DFT results

PBEsol gives MgTi3C (Pm-3m, No. 221) a softest optical mode frequency at q = 0 (negative if unstable) of 216.2 1/cm, a 589 nm reflectivity of 51.21 %, an optical constant n at 589 nm of 2.759, an extinction coefficient at 589 nm of 2.914, an optical constant n at 193 nm of 1.517 and an extinction coefficient at 193 nm of 2.258.
MACE-MPA-0 (machine-learned potential) gives NaO2I (C2/c, No. 15) a softest optical mode frequency at q = 0 (negative if unstable) of 40.02 1/cm.
PET-OMAD-S (machine-learned potential) predicts that NaAg3C4N4S4 (P1, No. 1) has a softest optical mode frequency at q = 0 (negative if unstable) of 28.77 1/cm.
SevenNet-l3i5 (machine-learned potential) predicts that InGaAl2Sb4 (R3m) has a softest optical mode frequency at q = 0 (negative if unstable) of 28.88 1/cm.
PET-OMat-S (machine-learned potential) gives In3Al2P5 (P4/mmm) a softest optical mode frequency at q = 0 (negative if unstable) of 19.17 1/cm.
MACE-MPA-0 (machine-learned potential) gives Zr6B3N2 (C2/m, No. 12) a softest optical mode frequency at q = 0 (negative if unstable) of 135.2 1/cm.
HISS gives Rb4IrS4 (C2/m, No. 12) (remark: not the ground state) a softest optical mode frequency at q = 0 (negative if unstable) of 47.93 1/cm.
PET-OMat-S (machine-learned potential) predicts that SrMnInP (P4/nmm, No. 129) has a softest optical mode frequency at q = 0 (negative if unstable) of -27.68 1/cm.
r²SCAN+D3(BJ) gives C8H5NiS5 (P21, No. 4) (pressurized to 3 GPa) a softest optical mode frequency at q = 0 (negative if unstable) of 31.19 1/cm.
MACE-MPA-0 (machine-learned potential) gives WRu3FeSi5 (P4mm) a softest optical mode frequency at q = 0 (negative if unstable) of 56.67 1/cm.
PET-OMat-S (machine-learned potential) gives TiAl2Pt (P4/mmm, No. 123) a softest optical mode frequency at q = 0 (negative if unstable) of 126.5 1/cm.
BEEF-vdW predicts that GaBN2 (P-6m2, No. 187) (remark: doubtful: it relaxed to a cell whose proportions differ from the given one's by over 8%) has a softest optical mode frequency at q = 0 (negative if unstable) of -150.2 1/cm.
PBEsol predicts that ScPt2Sn (Cmcm) has a softest optical mode frequency at q = 0 (negative if unstable) of 64.07 1/cm.
HSE06 predicts that ZnPtSn (F-43m, No. 216) has a softest optical mode frequency at q = 0 (negative if unstable) of 139.8 1/cm.
HSEsol gives Ti2MoGe2 (P4/mbm, No. 127) a softest optical mode frequency at q = 0 (negative if unstable) of 63.05 1/cm.
Stillinger-Weber (force field) gives HgZn6Te7 (R3m, No. 160) a softest optical mode frequency at q = 0 (negative if unstable) of 21.05 1/cm.
MACE-MPA-0 (machine-learned potential) gives Ba2TiO2S2 (P21/m, No. 11) a softest optical mode frequency at q = 0 (negative if unstable) of 60.63 1/cm.
MACE-MPA-0 (machine-learned potential) gives Sc5AsO4 (Immm, No. 71) a softest optical mode frequency at q = 0 (negative if unstable) of -135.1 1/cm.
MACE-MPA-0 (machine-learned potential) gives TlYbBr3 (Pm-3m, No. 221) a softest optical mode frequency at q = 0 (negative if unstable) of -41.26 1/cm.
MACE-MPA-0 (machine-learned potential) gives Ba2Si3O8 (C2/m) a softest optical mode frequency at q = 0 (negative if unstable) of 16.40 1/cm.
rVV10 gives C4I4S3 (P-1) a softest optical mode frequency at q = 0 (negative if unstable) of 18.43 1/cm.
PBEsol predicts that AgSbF6 (silver hexafluoroantimonate) (Fm-3m, No. 225) has a softest optical mode frequency at q = 0 (negative if unstable) of -25.62 1/cm.
LDA predicts that Sb4TeSe3Cl4 (P3m1, No. 156) has a softest optical mode frequency at q = 0 (negative if unstable) of 59.29 1/cm.
LDA predicts that Fe2Mn (Cmcm, No. 63) has a softest optical mode frequency at q = 0 (negative if unstable) of 149.6 1/cm.
MACE-MPA-0 (machine-learned potential) predicts that NaCd4Bi3 (P4/mmm) has a softest optical mode frequency at q = 0 (negative if unstable) of 14.58 1/cm.
SevenNet-l3i5 (machine-learned potential) gives TiZnMg2 (P4/mmm) a softest optical mode frequency at q = 0 (negative if unstable) of 142.5 1/cm.
PBEsol gives Si3Ge2Sn (I-4m2, No. 119) a softest optical mode frequency at q = 0 (negative if unstable) of 62.61 1/cm.
PET-OMat-S (machine-learned potential) gives Rb2ZnCdAs2 (P-4m2) a softest optical mode frequency at q = 0 (negative if unstable) of 32.69 1/cm.
AM05 predicts that YAuTe2 (P-3m1) has a softest optical mode frequency at q = 0 (negative if unstable) of 63.09 1/cm.
MACE-MPA-0 (machine-learned potential) gives WAu8 (I4/mmm, No. 139) (remark: doubtful: it relaxed to a cell whose proportions differ from the given one's by over 8%) a softest optical mode frequency at q = 0 (negative if unstable) of 51.12 1/cm.
MACE-MPA-0+D3(BJ) (machine-learned potential) gives HgCd4Se2Te3 (R3m, No. 160) a softest optical mode frequency at q = 0 (negative if unstable) of 17.22 1/cm.
rVV10 gives Nb5Te2 (I4/mmm, No. 139) a softest optical mode frequency at q = 0 (negative if unstable) of 21.56 1/cm.